Simulation summary

At the HSE06 hybrid DFT level, InSnI3 (#12) shows an avg. NN distance (I) of 3.129 Å. At the rVV10 level, Ga2I3Br (#5) shows an avg. NN distance (I) of 2.622 Å and an avg. NN distance (Br) of 2.561 Å. At the HSE06 hybrid DFT level, KYIn2I5Cl (P1) shows an avg. NN distance (I) of 3.049 Å. At the r2SCAN+D3(BJ) level, RbTaOI4 (#5) shows an avg. NN distance (I) of 2.778 Å. According to HSE06 hybrid DFT, InSnI2Br (#8) has an avg. NN distance (I) of 3.152 Å and an avg. NN distance (Br) of 2.858 Å. According to rVV10, I3BrCl4 (Pm) has an avg. NN distance (I) of 2.513 Å and an avg. NN distance (Br) of 2.328 Å. According to GGA-PBEsol, CsYIn2I5Br (#1) has an avg. NN distance (I) of 3.017 Å. At the r2SCAN meta-GGA level, Cs2Hg2Br2I3Cl (#6) shows an avg. NN distance (I) of 2.758 Å and an avg. NN distance (Cl) of 2.475 Å. At the r2SCAN meta-GGA level, BeAg2IBr3 (#8) shows an avg. NN distance (I) of 2.465 Å and an avg. NN distance (Br) of 2.186 Å.